DFT results

r2SCAN + SOC predicts that Dy1 Te2 Tl1 (R-3m, #166) (remark: The undoped crystal's own electrons and holes change the coefficient by 10 μV/K or more up to 10¹⁸ per cm³ at 900 K, and the second set's often at heavier doping and lower temperature too. Those values hang on the gap, and on giving electrons and holes the same relaxation time. r2SCAN usually makes a gap too narrow. In the DFT code and without spin-orbit coupling, HSE06 gives these bands a gap of 0.95 eV) has a undoped Seebeck coefficient (600 K) of 191 μV/K and a undoped Seebeck coefficient (900 K) of 115 μV/K.
r2SCAN + SOC predicts that Cd1 Cu2 In2 Se5 (Cm, #8) (remark: The undoped crystal's own electrons and holes change the coefficient by 10 μV/K or more up to 10¹⁹ per cm³ at 300 K, up to 10²⁰ at 600 K and up to 10²⁰ at 900 K, and the second set's often at heavier doping and lower temperature too. Those values, of which some even have their sign reversed, hang on the gap, and on giving electrons and holes the same relaxation time. r2SCAN can close a real gap. HSE06 gives these bands a gap of 0.58 eV) has a undoped Seebeck coefficient (best conducting, 300 K) of 32 μV/K, a undoped Seebeck coefficient (best conducting, 600 K) of 22 μV/K, a undoped Seebeck coefficient (best conducting, 900 K) of 8 μV/K, a undoped Seebeck coefficient (second, 300 K) of -67 μV/K, a undoped Seebeck coefficient (second, 600 K) of -73 μV/K and a undoped Seebeck coefficient (second, 900 K) of -77 μV/K.
r2SCAN + SOC gives Cu1 O3 Y1 (Pbcm, #57) (remark: The undoped crystal's own electrons and holes change the coefficient by 10 μV/K or more up to 10¹⁸ per cm³ at 900 K, and the second set's often at heavier doping and lower temperature too. Those values hang on the gap, and on giving electrons and holes the same relaxation time. r2SCAN usually makes a gap too narrow. HSE06 gives these bands a gap of 2.53 eV) a undoped Seebeck coefficient (a, 900 K) of 214 μV/K, a undoped Seebeck coefficient (b, 900 K) of 556 μV/K and a undoped Seebeck coefficient (c, 900 K) of -202 μV/K.
HSE06 + SOC predicts that CrP2 (C2/m) has a undoped Seebeck coefficient (best conducting, 300 K) of 22 μV/K, a undoped Seebeck coefficient (best conducting, 600 K) of 36 μV/K, a undoped Seebeck coefficient (best conducting, 900 K) of 41 μV/K, a undoped Seebeck coefficient (second, 300 K) of 16 μV/K, a undoped Seebeck coefficient (second, 600 K) of 25 μV/K and a undoped Seebeck coefficient (second, 900 K) of 28 μV/K.
HSE06 + SOC predicts that As1 Ba1 Ca1 Mg1 P1 (Cmc21, #36) has a undoped Seebeck coefficient (a, 600 K) of -891 μV/K, a undoped Seebeck coefficient (a, 900 K) of -638 μV/K, a undoped Seebeck coefficient (b, 600 K) of -456 μV/K, a undoped Seebeck coefficient (b, 900 K) of -371 μV/K, a undoped Seebeck coefficient (c, 600 K) of 640 μV/K and a undoped Seebeck coefficient (c, 900 K) of 441 μV/K.
r2SCAN + SOC predicts that Al2 Cu3 Ga1 Se6 (C2, #5) (remark: The undoped crystal's own electrons and holes change the coefficient by 10 μV/K or more up to 10¹⁸ per cm³ at 900 K, and the second set's often at heavier doping and lower temperature too. Those values hang on the gap, and on giving electrons and holes the same relaxation time. r2SCAN usually makes a gap too narrow. HSE06 gives these bands a gap of 1.87 eV) has a undoped Seebeck coefficient (600 K) of -701 μV/K and a undoped Seebeck coefficient (900 K) of -480 μV/K.
HSE06 + SOC predicts that Cu2 O1 (Imma, #74) has a undoped Seebeck coefficient (a, 600 K) of -589 μV/K, a undoped Seebeck coefficient (a, 900 K) of -393 μV/K, a undoped Seebeck coefficient (b, 600 K) of -629 μV/K, a undoped Seebeck coefficient (b, 900 K) of -422 μV/K, a undoped Seebeck coefficient (c, 600 K) of -259 μV/K and a undoped Seebeck coefficient (c, 900 K) of -157 μV/K.
HSE06 + SOC predicts that In2 Se1 Te1 (P-6m2, #187) has a undoped Seebeck coefficient (300 K) of -329 μV/K, a undoped Seebeck coefficient (600 K) of -192 μV/K and a undoped Seebeck coefficient (900 K) of -145 μV/K.
r2SCAN + SOC gives beta-SnS (Cmcm) (remark: The undoped crystal's own electrons and holes change the coefficient by 10 μV/K or more up to 10¹⁸ per cm³ at 600 K and up to 10¹⁹ at 900 K, and the second set's often at heavier doping and lower temperature too. Those values hang on the gap, and on giving electrons and holes the same relaxation time. r2SCAN usually makes a gap too narrow. HSE06 gives these bands a gap of 0.55 eV) a undoped Seebeck coefficient (300 K) of 191 μV/K, a undoped Seebeck coefficient (600 K) of 99 μV/K and a undoped Seebeck coefficient (900 K) of 60 μV/K.
r2SCAN + SOC gives Ca2 Sn1 (Pnma, #62) (remark: The undoped crystal's own electrons and holes change the coefficient by 10 μV/K or more up to 10¹⁹ per cm³ at 600 K and up to 10²⁰ at 900 K, and the second set's often at heavier doping and lower temperature too. Those values, of which some even have their sign reversed, hang on the gap, and on giving electrons and holes the same relaxation time. r2SCAN usually makes a gap too narrow. HSE06 gives these bands a gap of 0.37 eV) a undoped Seebeck coefficient (c, 300 K) of -177 μV/K, a undoped Seebeck coefficient (c, 600 K) of -205 μV/K and a undoped Seebeck coefficient (c, 900 K) of -174 μV/K.
r2SCAN + SOC gives K2 Se2 (P-62m, #189) (remark: The undoped crystal's own electrons and holes change the coefficient by 10 μV/K or more up to 10¹⁹ per cm³ at 900 K, and the second set's often at heavier doping and lower temperature too. Those values, of which some even have their sign reversed, hang on the gap, and on giving electrons and holes the same relaxation time. r2SCAN usually makes a gap too narrow. HSE06 gives these bands a gap of 1.54 eV) a undoped Seebeck coefficient (600 K) of -616 μV/K and a undoped Seebeck coefficient (900 K) of -484 μV/K.
r2SCAN + SOC predicts that Al2BiAs (I-42d) (remark: The undoped crystal's own electrons and holes change the coefficient by 10 μV/K or more up to 10¹⁸ per cm³ at 900 K, and the second set's often at heavier doping and lower temperature too. Those values hang on the gap, and on giving electrons and holes the same relaxation time. r2SCAN usually makes a gap too narrow. HSE06 gives these bands a gap of 1.08 eV) has a undoped Seebeck coefficient (600 K) of -276 μV/K and a undoped Seebeck coefficient (900 K) of -199 μV/K.
HSE06 + SOC predicts that Bi1 O3 Sr1 (R-3c, #167) has a undoped Seebeck coefficient (300 K) of 5 μV/K, a undoped Seebeck coefficient (600 K) of 7 μV/K and a undoped Seebeck coefficient (900 K) of 7 μV/K.
HSE06 + SOC gives Si1 Te1 (Cmc21, #36) a undoped Seebeck coefficient (a, 600 K) of -597 μV/K, a undoped Seebeck coefficient (a, 900 K) of -402 μV/K, a undoped Seebeck coefficient (b, 600 K) of -345 μV/K, a undoped Seebeck coefficient (b, 900 K) of -216 μV/K, a undoped Seebeck coefficient (c, 600 K) of -310 μV/K and a undoped Seebeck coefficient (c, 900 K) of -217 μV/K.
r2SCAN + SOC predicts that Al1 Na1 Si1 (P4/nmm, #129) (remark: The undoped crystal's own electrons and holes change the coefficient by 10 μV/K or more up to 10²¹ per cm³ at 300 K, up to 10²¹ at 600 K and up to 10²¹ at 900 K, and the second set's often at heavier doping and lower temperature too. Those values hang on the overlap, and on giving electrons and holes the same relaxation time. r2SCAN can close a real gap. HSE06 gives these bands no gap) has a undoped Seebeck coefficient (300 K) of 42 μV/K, a undoped Seebeck coefficient (600 K) of 55 μV/K and a undoped Seebeck coefficient (900 K) of 55 μV/K.
r2SCAN + SOC predicts that TlTmSe2 (R-3m) has a undoped Seebeck coefficient (a, 900 K) of 216 μV/K and a undoped Seebeck coefficient (c, 900 K) of 440 μV/K.